Computed values

Formula; Symmetry; Method; Remark; Ga4AlSb5–Ga4AlAs5 mixing energy (Imm2 endmembers as reference) [meV/atom]
Ga4AlSbAs4; Cm, No. 8; optB88-vdW; -; 9.862
Ga4AlSb2As3; Cm, No. 8; rSCAN; doubtful: it includes the strain energy of another functional's geometry; 20.38